Computed values

According to ωB97M-V//ωB97X-D3(BJ), gaseous SnH3(CF3) (name: trihydrido(trifluoromethyl)tin) has a F(2p) character of the hole left by vertical ionisation of 36 %, a Sn(5p) character of the hole left by vertical ionisation of 22 %, a C(2p) character of the hole left by vertical ionisation of 18 %, a H(1s) character of the hole left by vertical ionisation of 9 %, a C(2s) character of the hole left by vertical ionisation of 9 % and an ionized-orbital character not attributable to occupied free-atom shells (vertical ionization) of 5 %. According to r²SCAN, substitutional niobium on the silicon site in orthorhombic TiSi2 [Fddd, no. 70] (a < b < c) (remark: not checked against measurements) has a ΔE_f relative to the most stable Nb site (Ti-rich limit set by E_f = 0 for a native defect) of 0.70 eV, a ΔE_f relative to the most stable Nb site (Si-rich limit set by E_f = 0 for a native defect) of 6.19 eV and a defect formation energy relative to the lowest-energy Nb site, with chemical potentials halfway between their extremes of 3.44 eV.